Computed values

With r2SCAN molecular dynamics, we obtain for one impact of a neutral 35 eV Ar atom on restructured amorphous Si3N4 with fluorine and NH (incidence angle 0° from the normal, aiming point displaced 0.1 Å from the centre of the widest gap between the outermost atoms, closest approach of the incident line 0.24 Å to H 1.7 Å down and 0.37 Å to N 2.5 Å down from the top, substrate temperature 0 K, depths taken below the uppermost host atom, with negative values above it) (remark: the slab is thin for this impact; one trajectory, not a mean; a learned potential made the glass) a projectile depth d(t = 1 fs) of -1.22 angstrom, a projectile depth d(t = 6 fs) of -0.57 angstrom, a projectile depth d(t = 11 fs) of 0.08 angstrom, a projectile depth d(t = 16 fs) of 0.69 angstrom, a projectile depth d(t = 21.5 fs) of 1.25 angstrom and a projectile depth d(t = 22.5 fs) of 1.34 angstrom.
Calculations on rutile GeO2 (P42/mnm) doped with H on 1.04% of the O sites (7.5×10²⁰ cm⁻³) (neutral dopants in a periodic supercell, undoped r2SCAN lattice parameters, without SOC) with r²SCAN (remark: the same calculation in HSE06 missed its lab check) yield a conduction-electron optical mass m_opt of 0.582 m₀ and a plasma energy Ep without background dielectric screening of 1.33 eV.
Calculations on the gas-phase dissociative electron attachment e⁻ + CrO2(NMe2)2 → CrO(NMe2)2 + O⁻ with PBE0-D3(BJ)//ωB97X-D3(BJ) (remark: not checked against measurements; the double hybrid and the other functionals disagree) yield a thermochemical threshold Eth(0 K) of 3.32 eV.
Calculations on an O vacancy close to the o-Hf0.5Zr0.5O2(100)/a-Al2O3 heterointerface (site in the amorphous Al2O3 film, 1.3 Å off interface 1, CN = 3 (Al)) with HSE (remark: one site in one model; includes a wider rearrangement of the stack; not converged with the cell's size; a lower structure may be missing; this method missed its lab check; includes rebonding) yield a ΔQ between the relaxed geometries of charge states +2 and 0 of 19.5 amu^½ Å.
Calculations on In on Hf's site next to In on Hf's site in monoclinic HfO2 [P21/c] (charge -1, spin 1/2, about C1 symmetry, nucleus: O with 1 Hf at 2.12 Å and 2 In at 2.19 to 2.27 Å, with the most spin) with HSE (remark: this charge is never the stable one) yield an isotropic ¹⁷O HFCC of -45.0 MHz, an electron–nuclear dipolar coupling constant T for ¹⁷O (A∥ = A_iso + 2T) of -126 MHz, a ¹⁷O NQCC of -14.6 MHz, an asymmetry of the EFG tensor of 0.23, an atomic spin population (Voronoi partitioning) of 0.862 electrons and a s-projected spin magnetization within the atom's PAW sphere of 0.012 electrons.
Calculations on the entrance-channel complex of the gas-phase Ta(CH3)3Cl2 + GeH4 → TaH(CH3)2Cl2 + GeH3CH3 exchange reaction (spin singlet) with ωB97M-V//ωB97X-D3(BJ) (remark: not checked against measurements) yield a H − H(separated reactants) at 298 K of -6.3 kJ/mol.
With r²SCAN, we obtain for a V_O carrying 2 extra H atoms near the HfSiO4/Si(001) heterointerface (a-HfSiO4, 0.4 Å from interface 1 = upper Si(001) surface in contact with HfSiO4) (remark: one site in one model; one charge is only metastable; the passivant doesn't stay bonded at the defect; the same calculation in HSE06 missed its lab check) a (+1/0) charge transition level above the Si VBM of -0.23 eV.
With HISS + one-dimensional multiphonon theory with HSE06 coupling, we obtain for H in an interstitial position (H_i) in fluorite CaF2 (total spin moment of 0 μB in the +1 charge state and 1 μB in the 0 charge state) (remark: one charge is never the lowest (negative U); one vibration describes it poorly; from an extrapolated curve; other routes probably dominate; such values missed their lab check badly, and real capture can be far faster) an electron capture cross section by direct multiphonon emission at 300 K for the defect in charge state +1 of 4.7e-22 cm².
With PBEsol on r2SCAN geometries, we obtain for Fe in an interstitial position (Fe_i) in CW2 [No. 162] (remark: not checked against measurements) a solution energy of Fe relative to bulk Fe of 2.92 eV.
Calculations on the recoil ejection of Si(SiH)F2 from the surface of (111)-oriented Si slab with one Si-H bond per top atom, to which 1.7 HF per nm² is then added (COM kick to Si(SiH)F2 along the outward normal, E_recoil = 24.88 eV, 3 Si-Si bonds to slab, group's Si at depth 2.98 Å from topmost atom, A_cell = 1.15 nm², T = 0 K, one run) with r2SCAN molecular dynamics yield a Δz of Si(SiH)F2 at 7.59 fs of 0.540 angstrom, a Δz of Si(SiH)F2 at 15.17 fs of 1.05 angstrom, a Δz of Si(SiH)F2 at 22.83 fs of 1.55 angstrom, a Δz of Si(SiH)F2 at 30.54 fs of 2.02 angstrom, a Δz of Si(SiH)F2 at 39.55 fs of 2.54 angstrom and a Δz of Si(SiH)F2 at 48.66 fs of 3.05 angstrom.
With r2SCAN+rVV10, we obtain for polar orthorhombic ZrO2 with Sn substituting for 6.25% of the cations ((111) film, in-plane biaxial strain +2%, a single quasi-random Zr30Sn2O64 configuration) (remark: not checked against measurements) a cell parameter a of 5.338 angstrom, a unit-cell edge b of 5.092 angstrom and a c-axis lattice constant of 5.113 angstrom.
Calculations on GaMe3 adsorbed on hydroxylated tetragonal SrTiO3(001), SrO-ended, with 3.3 OH that bridge two Sr and 3.3 lattice OH per nm² (associative (non-dissociative) adsorption at 0.83 nm⁻²) with r2SCAN+rVV10 (remark: not checked against measurements; the real surface's reconstruction is left out; the surface is metastable, as it has a lower form; a bond of the surface opens) yield a ΔE_ads (negative means binding) of -1.88 eV.
With r2SCAN + transition-state theory, we obtain for interstitial H in amorphous InGaZnO4 (cooling rate of 270 × 10¹² K/s) (sample #4, 168 atoms) (remark: a learned potential made the glass; the activation energy is too high, to judge by measurements) a log₁₀(D / cm² s⁻¹) in charge state +1 at 100 °C of -19.3 and a log₁₀(D / cm² s⁻¹) in charge state +1 at 200 °C of -15.7.
Calculations on the reaction O-Ge(OEt)3* + H2O → O-Ge(OH)(OEt)2* + EtOH (co-reactant's ligand exchange; following O-H* + Ge(OEt)4 → O-Ge(OEt)3* + EtOH; the grafted Ge is bonded to one O of the surface) on hydroxylated α-cristobalite SiO2(101) (single silanols, 4.9 OH/nm²) (in-plane supercell area of 1.63 nm²) with transition-state theory on HSE06-D3(BJ)//r2SCAN+rVV10 with a ωB97M-V cluster correction (remark: r2SCAN+rVV10 missed its lab check on barriers; a higher saddle may lie on the way; the products lie above the transition state) yield a log10 of the number of barrier crossings per second per free site from the gas at 1 Torr and 100 °C of -3.1, a log10 of the number of barrier crossings per second per free site from the gas at 1 Torr and 200 °C of -2.3, a log10 of the number of barrier crossings per second per free site from the gas at 1 Torr and 300 °C of -1.8, a log10 of the number of barrier crossings per second per free site from the gas at 1 Torr and 400 °C of -1.5, a log_10 k(100 °C) for barrier crossing by the adsorbed reactant (k in s⁻¹) of -0.9 and a log_10 k(200 °C) for barrier crossing by the adsorbed reactant (k in s⁻¹) of 1.7.
With HSE, we obtain for Ga-substitutional As in freestanding ML GaS (remark: such sites, shapes and spins missed their lab check) a net spin magnetic moment (q = 0) of 0.0 Bohr magnetons, a d(As–S) to the nearest neighbour at q = 0 of 2.28 angstrom, a Bader charge of As for the defect in charge state 0 of 0.41 e, a net spin magnetic moment (q = -1) of 1 Bohr magnetons, a d(As–S) to the nearest neighbour at q = -1 of 2.28 angstrom and a Bader charge of As for the defect in charge state -1 of 0.11 e.
With DD-r2SCAN, we obtain for Ti on Si's site next to a vacancy of Si in 4H-SiC [P63mc] (in its lowest form at each charge) (remark: not checked against measurements) a (2-/3-) triple acceptor level above the valence band of 2.88 eV, a pressure coefficient of ε(-2/-3) − EV of 4 meV/GPa and a pressure coefficient of EC − ε(-2/-3) of -1 meV/GPa.
With r²SCAN, we obtain for an O atom (bonded to 3 In and 1 Ga; 2.67 Å from the defect) at interstitial H (charge -1; as a hydroxyl; nearest metals In at 2.6 Å, In at 2.6 Å, In at 3.0 Å, In at 3.0 Å and Ga at 3.2 Å) in amorphous In-Ga oxide (In:Ga = 3:1) (remark: such values missed their lab check; a learned potential made the glass; it may ionize in a larger cell; metals trap two of the electrons, and in HSE06 such forms are almost never as stable as charge +1; includes a lasting rearrangement of the glass) an electric quadrupole coupling constant C_Q of the O-17 nucleus of 2.89 MHz and an asymmetry ηQ of the quadrupole coupling tensor of 0.65.
With HSE06 on r2SCAN geometries, we obtain for an O atom (bonded to 4 Zn; 2.95 Å from the defect) at an O vacancy holding one H (charge +1; as H on metal; the missing O was bonded to 1 In and 2 Zn; nearest metals Zn at 1.8 Å, In at 2.0 Å, Zn at 2.6 Å, Zn at 3.4 Å and Zn at 3.4 Å) in amorphous In-Ga-Zn oxide (In:Ga:Zn = 2:1:3) (remark: such values missed their lab check; a learned potential made the glass; the sign means little, as η is near 1) an electric quadrupole coupling constant C_Q of the O-17 nucleus of -1.11 MHz.
With harmonic transition-state theory on rev-vdW-DF2, we obtain for the decomposition of surface-bound HCOOH to surface-bound HCOO and H on Mo(321) with 3.0 coadsorbed (CH3)3CN per nm² (in-plane cell area 1.67 nm²) (remark: this method missed its lab check on clean surfaces' barriers; the layer rearranges into a lower form than its reference; the layer has a lower arrangement that the search missed; counts from the reactant's rearranged layer; the search may have missed a lower arrangement of the layer) a base-10 logarithm of the forward reaction rate constant in s⁻¹ at 200 °C of 10.6, a base-10 logarithm of the forward reaction rate constant in s⁻¹ at 300 °C of 11.0 and a base-10 logarithm of the forward reaction rate constant in s⁻¹ at 400 °C of 11.4.
With r²SCAN, we obtain for the Si-F pair (Si_Ge–F_i) in diamond-cubic Ge (at the measured lattice, charge +1, C1 symmetry, local vibrational mode: the 4th highest of 4) a harmonic vibrational frequency of 330 cm^-1 and a harmonic vibrational frequency with silicon-30 substituted for the defect's silicon-28 atom of 325 cm^-1.
Calculations on Co in an interstitial position (Co_i) in zincblende BP (charge state +1, 2 unpaired electrons) with r²SCAN yield a direction-independent on-site spring constant k of cobalt of 12.5 eV/Å².
Calculations on the activated complex in the gas-phase protolytic reaction between Ta(OH)3I2 and H2O that yields Ta(OH)4I and HI (step 1 of 2 along the singlet reaction coordinate) with ωB97X-D3(BJ) yield a r_Ta–I (bond cleaved in the reaction) of 3.70 angstrom, a Mayer bond index of the Ta-I bond that the reaction cleaves of 0.25, a r_H–O (bond cleaved in the reaction) of 1.01 angstrom, a Mayer bond index of the H-O bond that the reaction cleaves of 0.81, a tantalum–oxygen distance for the bond that the reaction forms of 2.21 angstrom and a Mayer bond index of the Ta-O bond that the reaction creates of 0.48.
With HSE06 ΔSCF on r2SCAN+rVV10 geometries, we obtain for an F atom (in F3Si; bonded to Si; one of 2 alike) of reacted SiF4 (split into F3Si (on O and Ti) and F (on Ti)) on bare anatase TiO2(101) (coverage 0.86 per nm²) (remark: its lab check passed, but had no case like this; other products may be lower) a binding energy Eb of the fluorine 1s level with respect to the vacuum level of the surface without adsorbates (calibrated to one measured line) of 692.52 eV.
With optB88-vdW//rev-vdW-DF2, we obtain for the reaction Mo((CH3)3CN)2(N(CH3)2)2* → Mo((CH3)3CN)2(CH3NCH2)(N(CH3)2)* + H* on Si-terminated Mo3Si(110) (remark: this method puts whole depositions too far uphill) a surface reaction energy ΔE, each adsorbate in its own cell of 0.48 eV.
Calculations on Mo substituting for Zr (Mo_Zr) in m-O2Zr (charge 0, spin 1, about C1 symmetry, nucleus: O with 1 Mo at 2.16 Å and 3 Zr at 2.16 to 2.27 Å, 2.16 Å from the atom with the most spin) with PBEsol on HSE06 geometries yield an isotropic ¹⁷O HFCC of 0.75 MHz, an electron–nuclear dipolar coupling constant T for ¹⁷O (A∥ = A_iso + 2T) of 2.03 MHz, a ¹⁷O NQCC of -1.88 MHz and an atomic spin population (Voronoi partitioning) of 0.054 electrons.
Calculations on a bilayer of PtSSe (S-Pt-Se from the bottom) sliding from AbC AbC to AbC BcA stacking (stacking notation starts at the bottom, capitals mark anions) with rev-vdW-DF2 (remark: not checked against measurements; sensitive to the choice of valence shells) yield an interlayer binding energy per unit area in AbC AbC stacking of 23.59 meV/Å^2, an Eb for sliding from AbC AbC stacking of 59.95 meV per unit cell, an Eb per area for sliding from AbC AbC stacking order of 5.259 meV/Å^2, a sliding energy barrier from AbC BcA stacking of 7.78 meV per unit cell and an ideal interlayer shear strength for sliding from AbC AbC stacking of 1211 MPa.
With r²SCAN, we obtain for a three-Ga-backed N dangling-bond trap near the HfO2-on-GaN(0001) interface (1.2 Å into the GaN from interface 2, the N face, (000-1), of GaN against HfO2, total charge +1, reaction: among the atoms of N-H + H on an anion, a step that breaks N-H and O-H and forms N-H and O-H) (remark: one path at one site in one model; a more direct path may be much lower; not checked against measurements) an Ea (forward) of 1.34 eV and an ETS − EFS of 1.34 eV.
With r2SCAN with HSE06 band edges, we obtain for Re on Hf's site in HfSiO4 [I41/amd] (with the pure elements as reservoirs) (remark: not checked against measurements) a formation energy (EF = Eg/2) of 9.66 eV and a most stable charge state with the Fermi level at midgap of 0.00 e.
Calculations on the dissociation step *CHCC(O)CHCHCC → *CCCHCHCO + *CHC on the (100) facet of Rh with harmonic transition-state theory on optB88-vdW//rev-vdW-DF2 (remark: the same calculation in rev-vdW-DF2 missed its lab check on barriers) yield a base-10 logarithm of the forward reaction rate constant in s⁻¹ at 200 °C of 5.4, a base-10 logarithm of the forward reaction rate constant in s⁻¹ at 300 °C of 6.8, a base-10 logarithm of the forward reaction rate constant in s⁻¹ at 400 °C of 7.8 and a log10 of the backward rate constant in site⁻¹ s⁻¹ at 300 °C and unit coverages of 1.4.
Calculations on the reaction Ta-O + HBr → Ta-Br + H-O of one molecule with one Ta-O bond in vitreous Ta2O5 (breaking one 2.01 Å bond, chosen for its low saddle-point energy, between an attacked Ta with 5 O ligands and a leaving O linking 3 Ta at 100° and 141° to the bond) with rev-vdW-DF2 on r2SCAN+rVV10 geometries (remark: the same calculation in r2SCAN+rVV10 missed its lab check on reaction energies; a learned potential made the glass; the search is unsure in glasses with a metal; the attacked bond doesn't fully break) yield a reaction energy relative to the gas-phase molecule and the pristine glass (negative = exothermic) of 0.51 eV.
Calculations on the N-Cu pair (N_O–Cu_i) in corundum (Al2O3) (charge +1, spin 1/2, about C1 symmetry, nucleus: Cu with 1 N at 1.90 Å, 5 O at 1.96 to 2.05 Å and 2 Al at 2.22 to 2.25 Å, part of the defect and with the most spin) with r2SCAN on HSE06 geometries (remark: transition-metal guests' couplings missed their lab check; much of the isotropic part may be the PAW potential's error; the orbital term is left out, and may be large) yield a ⁶³Cu isotropic hyperfine constant of -20.2 MHz.
With r2SCAN+rVV10//rev-vdW-DF2, we obtain for Ir(Me-amd)(CO)2 adsorbed on Ir(111) precovered with 6.2 CH3 per nm² (1.61 nm² cell, Me-amd: N,N'-dimethylacetamidinate) (remark: a rough estimate, and no saddle) an energy barrier for the molecule to penetrate the adlayer, relative to the gas phase of -0.15 eV.